Q: What does r2SCAN+rVV10 give for NaPuBr4 in C2/m?
A: The mean Bader basin volume (Na) is 9.7 Å³, the mean Bader basin volume (Pu) is 21.4 Å³ and the mean Bader basin volume (Br) is 40.8 Å³.